RPBE on rescaled r2SCAN geometries run on zirconium silicide (ZrSi2) (Cmcm) finished: bulk DOS at the Fermi level = 0.232 states/(eV atom)